Simulation summary

## Fe-Pt-Pd-Ag compound Fe3Pt2Pd3Ag4 [P2/m, no. 10]
PET-OMat-S (machine-learned potential) results
remark: not the ground state
bulk modulus B: 139 GPa

## wurtzite aluminium nitride
DFT (PBEsol) results
bulk modulus B: 202 GPa
lab value: bulk modulus 220 GPa (wurtzite)

## galena (lead monosulfide)
DFT-LDA results
bulk modulus B: 66 GPa
lab value: bulk modulus 62 GPa (298 K, adiabatic)

## ScGaB2N4 [P-42m, no. 111]
PET-OMat-S (machine-learned potential) results
bulk modulus B: 216 GPa

## indium gallium arsenide InGa2As3 [P63mc, no. 186], lattice fixed to that of InGa2Sb3
PET-OMat-S+D3(BJ) (machine-learned potential) results
bulk modulus B: 18 GPa

## Mn-Ag-Ni compound Mn2Ag3Ni3 [P-4m2, no. 115]
MACE-MPA-0 (machine-learned potential) results
bulk modulus B: 123 GPa

## face-centered cubic cobalt metal
DFT (PBE) results
bulk modulus B: 215 GPa
lab value: bulk modulus 187 GPa (fcc)

## indium lead sulfide InPbS2 [P4/mmm, no. 123]
MACE-MPA-0 (machine-learned potential) results
bulk modulus B: 54 GPa

## Y4PSe3 [Pm-3m, no. 221]
DFT (PBE) results
bulk modulus B: 82 GPa

## indium monophosphide [P63mc, no. 186], lattice fixed to that of InAs
PET-OMat-S+D3(BJ) (machine-learned potential) results
bulk modulus B: 34 GPa
lab value: unstrained InP (cubic, F-43m): bulk modulus 71 GPa

## tetracobalt nitride [Pm-3m, no. 221]
DFT (PBEsol) results
bulk modulus B: 254 GPa

## MgSnN2 [P3m1]
SevenNet-l3i5 (machine-learned potential) results
bulk modulus B: 106 GPa

## rock salt gallium monoarsenide
DFT (PBEsol) results
bulk modulus B: 86 GPa
lab value: GaAs (F-43m): bulk modulus 76 GPa (polycrystal, 298 K)

## lithium tungsten molybdenum nitride Li12WMoN8 [P-4m2, no. 115]
PET-OMat-S (machine-learned potential) results
bulk modulus B: 82 GPa

## CsSbP2 [Fd-3m, no. 227]
SevenNet-l3i5 (machine-learned potential) results
bulk modulus B: 134 GPa

## Y-Sc-Ni-Ga compound YScNi2Ga10 [Pmmm, no. 47]
MACE-MPA-0 (machine-learned potential) results
bulk modulus B: 88 GPa